Calculated properties

compound & system & theory & remark & result \\
\hline
distorted form of the adsorbate-free c-TaN(100) surface & Cl atom (bonded to Al, and to Ta of the surface; one of 2 alike) of intact adsorbed AlCl3, surface coverage 0.65 nm⁻² & r2SCAN+rVV10 & the thin slab distorts; the surface is metastable, as it has a lower form & Cl-Al bond distance 2.21 Å; Cl(adsorbate)-Ta(surface) bond distance 2.65 Å; height z (z = 0 at the top heavy atom of the adsorbate-free surface) 2.0 Å \\
bare, unpassivated (110) NiAl & Cl atom (bonded to Al and 2 Ni of the surface) of reacted WCl6 (split into Cl4W (on Al and Ni) and 2 × Cl (on Al and Ni)), surface coverage 1.08 nm⁻² & r2SCAN+rVV10 & other products may be lower & Cl(adsorbate)-Al(surface) bond distance 2.30 Å; distance from Cl to the nearest surface Ni atom 2.37 Å; length of the longest bond from chlorine to surface nickel 2.49 Å; height z (z = 0 at the top heavy atom of the adsorbate-free surface) 1.6 Å \\
bare amorphous InGaZnO$_4$ substrate & Cl atom (in CH3AlCl; bonded to Al) of reacted AlMe2Cl (split into CH3AlCl (on O) and CH3 (on O)), surface coverage 0.86 nm⁻² & r2SCAN+rVV10 & one small patch, and a learned potential made the glass; other products may be lower & Cl-Al bond distance 2.20 Å; height z (z = 0 at the top heavy atom of the adsorbate-free surface) -0.7 Å \\
bare Si(100), with buckled dimers (p(2×2)) & Cl atom (in AlCl2; bonded to Al; one of 2 alike) of reacted AlMeCl2 (split into AlCl2 (on Si) and CH3 (on Si)), coverage 0.85 per nm² & r2SCAN+rVV10 & other products may be lower & Cl-Al bond distance 2.09 Å; height z (z = 0 at the top heavy atom of the adsorbate-free surface) 2.7 Å \\
gaseous aluminium trichloride (AlCl3) & Cl atom (bonded to Al; one of 3 alike), free gas-phase molecule & r2SCAN+rVV10 & - & Cl-Al bond distance 2.07 Å \\
β-Si$_3$N$_4$ (0001) facet functionalized with NH$_2$ at 6.0/nm² and NH at 6.0/nm² & Cl atom (bonded to Al; one of 3 alike) of intact adsorbed AlCl3, surface coverage 0.67 nm⁻² & r2SCAN+rVV10 & - & Cl-Al bond distance 2.14 Å; height z (z = 0 at the top heavy atom of the adsorbate-free surface) 2.5 Å \\
bare Rh(111) slab & Cl atom (in AlCl2; bonded to Al, and to Rh of the surface) of the adsorbed product of the step AlCl3 → AlCl2* + Cl*, surface coverage 1.01 nm⁻² & r2SCAN+rVV10 & the product may have lower forms & Cl-Al bond distance 2.24 Å; Cl(adsorbate)-Rh(surface) bond distance 2.46 Å; height z (z = 0 at the top heavy atom of the adsorbate-free surface) 2.6 Å \\
bare Al(111) slab & Cl atom (bonded to Al of the surface) of adsorbed atomic Cl, surface coverage 0.91 nm⁻² & r2SCAN+rVV10 & - & Cl(adsorbate)-Al(surface) bond distance 2.19 Å; height z (z = 0 at the top heavy atom of the adsorbate-free surface) 2.6 Å \\
bare amorphous Al$_2$O$_3$ substrate & Cl atom (bonded to Al of the surface) of reacted AlMe2Cl (split into C2H6Al (on Al and O) and Cl (on Al)), surface coverage 0.90 nm⁻² & r2SCAN+rVV10 & one small patch, and a learned potential made the glass; other products may be lower & Cl(adsorbate)-Al(surface) bond distance 2.21 Å; height z (z = 0 at the top heavy atom of the adsorbate-free surface) 0.5 Å \\
bare, unpassivated (110) RuAl & Cl atom (bonded to Al, and to Ru of the surface; one of 2 alike) of intact adsorbed AlMeCl2, surface coverage 1.00 nm⁻² & r2SCAN+rVV10 & at best metastable, as a reacted form is lower & Cl-Al bond distance 2.22 Å; Cl(adsorbate)-Ru(surface) bond distance 2.55 Å; height z (z = 0 at the top heavy atom of the adsorbate-free surface) 2.6 Å \\
(0001) surface of 4H-SiC with every top-layer Si atom terminated by a single OH & Cl atom (bonded to Al; accepting an H bond from O) of intact adsorbed AlMe2Cl, surface coverage 1.02 nm⁻² & r2SCAN+rVV10 & an idealized termination & Cl-Al bond distance 2.20 Å; r(H···A) as hydrogen-bond acceptor from O–H 2.05 Å; height z (z = 0 at the top heavy atom of the adsorbate-free surface) 2.5 Å \\
bare Mo(110) & Cl atom (in AlCl; bonded to Al) of reacted AlCl3 (split into AlCl (on Mo) and 2 × Cl (on Mo)), coverage 0.89 per nm² & r2SCAN+rVV10 & other products may be lower & Cl-Al bond distance 2.10 Å; height z (z = 0 at the top heavy atom of the adsorbate-free surface) 4.1 Å \\
bare, unpassivated (100) MgO & Cl atom (bonded to Al, and to Mg of the surface; one of 2 alike) of intact adsorbed AlCl3, surface coverage 0.71 nm⁻² & r2SCAN+rVV10 & - & Cl-Al bond distance 2.15 Å; Cl(adsorbate)-Mg(surface) bond distance 2.67 Å; height z (z = 0 at the top heavy atom of the adsorbate-free surface) 2.7 Å \\
bare Cu(111) slab & Cl atom (bonded to Al, and to Cu of the surface; one of 2 alike) of intact adsorbed AlCl3, surface coverage 1.14 nm⁻² & r2SCAN+rVV10 & - & Cl-Al bond distance 2.20 Å; Cl(adsorbate)-Cu(surface) bond distance 2.54 Å; height z (z = 0 at the top heavy atom of the adsorbate-free surface) 2.6 Å \\
O-precovered Ru(0001) (0.25 ML, hcp sites, 2×2) & Cl atom (bonded to Al; one of 2 alike) of intact adsorbed AlCl3, surface coverage 0.99 nm⁻² & r2SCAN+rVV10 & - & Cl-Al bond distance 2.09 Å; height z (z = 0 at the top heavy atom of the adsorbate-free surface) 2.9 Å \\